Calculated properties

compound & symmetry & case & functional & remark & result \\
\hline
Sr₃Hg₂ & P4/mbm & r2SCAN structure & r2SCAN + spin-orbit coupling + Boltzmann transport with a constant mean free path & the same calculation in r2SCAN missed its lab check; a lower, magnetic state may exist; the mean Hall coefficient's sign depends on the scattering that is assumed & low-field ordinary Hall constant at 295 K for a field applied along the a direction (positive if hole-like) 2.10 ×10⁻¹⁰ m³/C; initial slope dρ_H/dB of the ordinary Hall resistivity at 295 K for B ∥ c (negative if electron-like) 0.777 ×10⁻¹⁰ m³/C; directionally averaged low-field Hall coefficient R0 at T = 295 K 1.66 ×10⁻¹⁰ m³/C \\
Zr₅SiSb₃ & P6₃/mcm & r2SCAN structure & PBEsol + Boltzmann transport with a constant mean free path & the same calculation in r2SCAN missed its lab check & low-field ordinary Hall constant at 295 K for a field applied along the a direction (positive if hole-like) -19.3 ×10⁻¹⁰ m³/C; initial slope dρ_H/dB of the ordinary Hall resistivity at 295 K for B ∥ c (negative if electron-like) -1.78 ×10⁻¹⁰ m³/C; directionally averaged low-field Hall coefficient R0 at T = 295 K -13.4 ×10⁻¹⁰ m³/C \\
YZnAl & P6₃/mmc & r2SCAN structure & PBEsol + Boltzmann transport with a constant relaxation time & the same calculation in r2SCAN missed its lab check on Hall coefficients for a constant mean free path & low-field ordinary Hall constant at 295 K for a field applied along the a direction (positive if hole-like) 0.989 ×10⁻¹⁰ m³/C; initial slope dρ_H/dB of the ordinary Hall resistivity at 295 K for B ∥ c (negative if electron-like) 3.39 ×10⁻¹⁰ m³/C; directionally averaged low-field Hall coefficient R0 at T = 295 K 1.79 ×10⁻¹⁰ m³/C \\
La2Al3Ge4 & Cmce & r2SCAN structure, axes a < c < b & PBEsol + Boltzmann transport with a constant mean free path & the same calculation in r2SCAN missed its lab check; the mean Hall coefficient's sign depends on the scattering that is assumed; so anisotropic that a polycrystal's value can lie far from the mean & low-field ordinary Hall constant at 295 K for a field applied along the a direction (positive if hole-like) -3.11 ×10⁻¹⁰ m³/C; low-field ordinary Hall constant at 295 K for a field applied along the b direction (positive if hole-like) 3.10 ×10⁻¹⁰ m³/C; initial slope dρ_H/dB of the ordinary Hall resistivity at 295 K for B ∥ c (negative if electron-like) -3.04 ×10⁻¹⁰ m³/C; directionally averaged low-field Hall coefficient R0 at T = 295 K -1.02 ×10⁻¹⁰ m³/C \\